DFT results

Calculations on trigonal ScAl3S4F4 (P3m1) with r²SCAN+D3(BJ) yield an enthalpy of formation of -2.35 eV per atom.

Calculations on orthorhombic PbHg2STe2 (Imm2) (at the lattice parameters of PbCd2STe2) with HSE06 hybrid DFT yield a theoretical minimum direct energy gap of 1.248 eV.

Calculations on C6FI2N3O6 (C2) (at 0.5 GPa) with HSE06+D3 yield an a of 10.70 angstrom, a b-axis lattice constant of 8.633 angstrom, a c-axis length of 6.312 angstrom, a density of 2.777 g/cm³, an average nearest-neighbour interatomic distance of 1.372 angstrom and a minimum first-shell distance around C of 1.312 angstrom.

Calculations on trigonal CrPtGa (P3m1) with MACE-MPA-0 (machine-learned potential) yield a frequency of the lowest Γ-point optical mode (negative values denote imaginary frequencies) of 60.73 cm⁻¹.

Calculations on Ga2Al2NP3 (Cm) with PET-OMat-S (machine-learned potential) yield an enthalpy of formation of -0.52 eV per atom.

With r2SCAN meta-GGA, we obtain for monoclinic LaSnHfAs3 (P21/m) (remark: doubtful: this method may have relaxed the cell to another structure than the given one) a volume per atom of 24.8 Å3/atom.

With GGA-PBEsol, we obtain for rhombohedral Ge7S5SeTe (R3m) (remark: doubtful: it relaxed to a cell whose proportions differ from the given one's by over 8%) a theoretical minimum direct energy gap of 0.298 eV.

Calculations on Cd2STe (I-42d) with HSE06 hybrid DFT yield a theoretical E_g of 1.59 eV.

Calculations on tetragonal SrAuSn3 (I4mm) with r2SCAN meta-GGA yield a density of 7.643 g/cm³, an average nearest-neighbour interatomic distance of 2.926 angstrom, an a of 4.987 angstrom, a c-axis length of 11.19 angstrom and a mean distance between the gold site and the 5 closest atoms of 2.765 angstrom.

Calculations on RuCo2NiGe2 (P3m1) (on the lattice of RuCo2NiSi2) with r2SCAN meta-GGA yield a net magnetic moment μ of 0.35 μ_B/atom.

With r²SCAN+rVV10, we obtain for monoclinic Co3NiSe4S4 (C2/m) an a of 9.874 angstrom, a b-axis lattice constant of 6.752 angstrom, a c-axis length of 7.623 angstrom, a density of 5.722 g/cm³, an average nearest-neighbour interatomic distance of 2.268 angstrom and a β angle of the conventional unit cell of 129.1 °.

With r²SCAN+D3(BJ), we obtain for C10H6In2F4N4 (C2/m) (remark: doubtful) a direction-averaged hole mass m_h (harmonic mean) of 2.454 m_0.